cubic NbAlBa2O6 [Fm-3m], +3% [111] uniaxial strain, lateral dimensions fixed / MACE-MPA-0 (machine-learned potential) / strain energy: 10.84 meV per atom / uniaxial stress (tension positive): 8.518 GPa
monoclinic CdBe2Se3 [Cc] / HISS / calculated bandgap energy: 3.8 eV
tetragonal ZnCdMg2O4 [P-4m2], uniaxial [001] strain of -0.5% / M06-SX / calculated smallest direct gap: 3.192 eV
BaCaZnBi2 [Cmc21], +0.5% biaxial strain in the (001) plane / PET-OMAD-S+D3(BJ) (machine-learned potential) / atomic volume: 30 Å³ per atom
tetragonal RbKS [P42/mmc] / HSE / enthalpy of formation: -1.1 eV/atom
monoclinic MoB3 [C2/m] / HSE / DOS within ~0.2 eV of E_F: 0.246 states/eV per atom
monoclinic Mg4ClF7 [Pm] / r²SCAN (remark: doubtful: two programs disagree under PBEsol) / atomic volume: 14 Å³ per atom
orthorhombic Pb3BaS4 [Cmmm] / EV93 (remark: doubtful) / effective mass of electrons: 0.23 m₀
rhombohedral In2PbS2Te2 [R3m] / rVV10 / enthalpy of formation: -0.4 eV/atom
rhombohedral TaHf2C2 [R-3m] / HSE (remark: without LO-TO splitting) / highest Γ-point phonon frequency: 654 cm-1
Sr2ZnN2 [C2/m] / DD-r2SCANH / calculated bandgap energy: 1.4 eV
HgGa2Se4 [P-42m] / r²SCAN / lowest optical phonon frequency at Γ (imaginary shown as negative): 41.91 cm-1
orthorhombic RuMo3 [Immm], keeping the Nb3Ru lattice / HSEsol+SOC / DOS within ~0.2 eV of E_F: 0.718 states/eV per atom / avg. Fermi velocity v_F: 4.990 10⁵ m/s
tetragonal Ga6P2As3Sb [P-4m2] / HSE / calculated bandgap energy: 1.3 eV
Pb3SnSTe3 [R3m], -1% uniaxial strain along [0001] / HSE (remark: without LO-TO splitting) / highest Γ-point phonon frequency: 184 cm-1
rhombohedral Mo3NiSe8 [R-3] / LDA / net magnetization: 0.3 Bohr magnetons per atom
CdHg3SeTe3 [R3m] / PET-MAD-S 1.6 (machine-learned potential) / atomic volume: 34 Å³ per atom
Ca2AgCd [Fm-3m], on the lattice of Ca2AgIn / r²SCAN / electrical resistivity at 300 K: 12 μΩ cm
bcc Mo, uniaxial [001] strain of +3% / r2SCAN-L / ρλ perpendicular to the c-axis: 6.256 10⁻¹⁶ Ω m² / bulk resistivity × MFP, c direction: 6.255 10⁻¹⁶ Ω m² / strain energy: 16.10 meV per atom / uniaxial stress (tension positive): 10.59 GPa
cubic GaAuZr [F-43m], uniaxial [001] strain of -0.75% / SevenNet-l3i5 (machine-learned potential) / atomic volume: 21 Å³ per atom
tetragonal GaNaS2 [I-42d] / MVS / effective mass of electrons: 0.33 m₀
monoclinic MnCaTe2O8 [C2/m] / r²SCAN / net magnetization: 0.2 Bohr magnetons per atom
tetragonal NiTa [P4/nmm], biaxial ε_∥ = +0.75%, (001) plane / HSE / atomic volume: 14 Å³ per atom
4H-ZnS, +1% [0001] uniaxial strain, lateral dimensions fixed / HSE / calculated bandgap energy: 3.2 eV; vs expt.: unstrained ZnS (4H, P63mc): band gap 3.85 eV
tetragonal AuBaSi2Ge [I4mm] / r²SCAN / bulk resistivity × MFP, c direction: 77.49 10⁻¹⁶ Ω m²
trigonal Ta2CN [P3m1], -3% biaxial (0001) strain at constant perpendicular cell length / r²SCAN / DOS within ~0.2 eV of E_F: 0.513 states/eV per atom / avg. Fermi velocity v_F: 3.968 10⁵ m/s / strain energy: 39.01 meV per atom / average of the two in-plane principal stresses (tension taken as positive): -16.25 GPa
orthorhombic B4Se4ClF3 [Amm2] / HSE06+D3 / atomic volume: 23 Å³ per atom
YOsGe3 [I4mm] / GGA-PBEsol / DOS within ~0.2 eV of E_F: 0.346 states/eV per atom
rhombohedral Rb2K2SeTe [R3m] / MACE-MPA-0 (machine-learned potential) / atomic volume: 46 Å³ per atom
rhombohedral AlIn4As3Sb2 [R3m] / MACE-MPA-0 (machine-learned potential) / lowest optical phonon frequency at Γ (imaginary shown as negative): 26.86 cm-1
rhombohedral LuFClI [R3m] / r2SCAN+D3(BJ) (remark: without LO-TO splitting) / highest Γ-point phonon frequency: 350 cm-1
rhombohedral InSc2C [R3m] / GGA-PBEsol / enthalpy of formation: -0.6 eV/atom